Simulation summary

We ran BEEF-vdW on rescaled rev-vdW-DF2 geometries on subsurface H_i beneath Ni/Si-terminated NiSi(010) (axes b < a < c, weakest-bound H of an adlayer of 10.4 atoms/nm² (6 per cell) moved into its most stable site no more than 2.15 Å below the surface, other H atoms left on the surface) (remark: the same calculation in rev-vdW-DF2 missed its lab check on pure metals) and found that its relative energy vs. surface H is 0.90 eV. We ran r²SCAN+rVV10 on rescaled rev-vdW-DF2 geometries on ferromagnetic Ni(111) with subsurface interstitial H (least strongly bound atom of the H adlayer (14.7 nm⁻², 7 per cell), lowest-energy site at a depth of 2.15 to 4.3 Å, other adatoms remaining on the surface) (remark: the same calculation in rev-vdW-DF2 missed its lab check on pure metals) and found that its relative energy vs. surface H is 0.73 eV.